DFT results

Ag16Ca6N(211) surface (Im-3m, #229), top layer a half-occupied layer of Ag, then Ca2Ag2 by r2SCAN → work function 3.2 eV